Computed values

Formula  Symmetry  System  Functional  Remark  Result  measured
AuCd-type PtMo(001) surface  -  19.7 Å thick layer  PBE+rVV10L  -  work function 5.23 eV  -
BiSn(100) surface  I-4m2  15.5 Å thick layer  DFT (PBE)  -  average DOS within approximately ±0.2 eV of the Fermi level 0.528 states/eV per atom  -
NiAs-type PbPt(10-10) surface  -  7.6 Å thick layer  DFT (PBE)  -  surface energy per unit area 0.63 J m⁻²  -
Ga2BiScO6  R3  -  MACE-MPA-0 (machine-learned potential)  -  bulk modulus 133 GPa  -
Ni2GeSi(100) surface  Pmn21  8.4 Å thick layer  DFT-LDA  -  work function 4.74 eV  -
Ga4CuRu  Pmmm  Ir replacing Ru, 1 out of 4  PET-OMAD-S (machine-learned potential)  -  substitutional energy -0.45 eV  -
MnMgGe(100) surface  P4/nmm  9.7 Å thick layer  RPBE  -  net magnetic moment μ 0.87 μB per atom  -
ZrSiO4  I41/amd  -  SevenNet-0 (machine-learned potential)  -  enthalpy of formation -3.12 eV per atom  formation enthalpy -486 kcal/mol (zircon, 298 K)
Ga2NP  P3m1  neutral N monovacancy (site 1 of 3), relative to the pure elements, supercell of 36 atoms  SevenNet-l3i5 (machine-learned potential)  -  defect formation energy 1.97 eV  -
KLiBi2O6  R32  -  DFT (PBEsol)  -  highest zone-center phonon frequency of the computed cell 642.0 cm-1  -
3C-SiC  -  Ga replacing Si, 1 out of 16  DFT-LDA  doubtful  net μ_spin per cell 0.279 Bohr magnetons; maximum spin magnetic moment on a single atom 0.033 Bohr magnetons  -
C14 MoBe2  P63/mmc  neutral Mo-on-Be antisite defect (site 1 of 2), 36-atom supercell  DFT (PBEsol)  doubtful: the result may have an error that comes from the set-up or the analysis  average outward breathing displacement of the defect's nearest neighbours 0.123 Å  -